Calculated properties

| Formula | Space group | Functional | Result |
|---|---|---|---|
| monoclinic CoN3Sr4 | C2/m, No. 12 | r2SCAN | volume per atom 21.9 Å3/atom |
| monoclinic Bi4O5S | Cc, No. 9 | r²SCAN+rVV10 | net spin moment 0.00 μB per atom |